Simulation summary

Crystal & Space group & Method & Electron mass m* in the basal (ab) plane [m0] & Conduction-band effective mass along c [m0] \\
\hline
AcGaRuO6 & P-31c & DFT-r2SCAN & 3.9 & 4.9 \\